1. SiO₂ on a 4H-SiC(11̄00) substrate, Si atom (bonded to 4 C at 1.84 to 1.93 Å; 2.1 Å from the defect's centre; 1.1 Å into the 4H-SiC from the interface) at interstitial H (charge -1; 1.7 Å into the 4H-SiC from the interface) in a stack: HSE06 ΔSCF (remark: atoms' shifts narrowly missed their lab check; one small model of the interface; the frozen core made Si's shifts 12% too large in test molecules) core-level Si 2p binding-energy shift (relative to the same atom without the defect) -0.56 eV